First-principles data

formula & symmetry & theory & remark & transverse speed of sound in a polycrystal [km/s] & elastic Debye temperature [K] \\
\hline
CuNi2Si & P4/mmm & DFT-PBEsol & - & 3.390 & 512.6 \\
B$_{5}$N$_{3}$As$_{2}$ & No. 38 & DFT-PBEsol & - & 3.948 & 594.4 \\
Ta3NbV4Al4 & Pmm2 & SevenNet-0 (machine-learned potential) & doubtful: it relaxed to a cell whose proportions differ from the given one's by over 8% & 2.427 & 324.9 \\
Ti$_{4}$Co$_{2}$Al$_{3}$Ga$_{3}$ & No. 139 & PET-OMat-S (machine-learned potential) & - & 3.586 & 485.5 \\
SnVAsO$_{6}$ & No. 149 & DFT-PBEsol & not the ground state & 3.956 & 595.5 \\
Be$_{2}$CdSe$_{3}$ & No. 9 & HISS & - & 2.769 & 337.0 \\
Co$_{3}$GeAl$_{2}$ & No. 123 & DFT-PBEsol & - & 3.440 & 508.0 \\
Ac$_{4}$SeS$_{3}$Br$_{4}$ & No. 121 & PET-OMat-S (machine-learned potential) & - & 1.478 & 154.8 \\
Sc2SiO5 & Cmc21 & DFT-HSE06 & - & 4.670 & 685.0 \\
Mg$_{3}$STe$_{2}$ & No. 44 & BEEF-vdW & - & 2.141 & 228.9 \\
Rb$_{3}$LuBr$_{5}$Cl & No. 1 & DFT-PBEsol & - & 1.123 & 111.8 \\
Al$_{3}$AsSb$_{2}$ & No. 156 & DFT (LDA) & - & 2.798 & 311.7 \\
Sc$_{3}$In$_{2}$AlN$_{6}$ & No. 10 & DFT-r2SCAN & - & 4.906 & 719.2 \\
ordered AlAs$_{0.5}$Sb$_{0.5}$ & No. 156 & DFT-PBEsol & - & 2.836 & 317.7 \\
Li$_{2}$CaMgBr$_{5}$Cl & No. 1 & PET-MAD-S 1.6+D3(BJ) (machine-learned potential) & - & 2.089 & 238.0 \\
Sc2YN3 & Pmmn & DFT-r2SCAN & - & 5.508 & 778.8 \\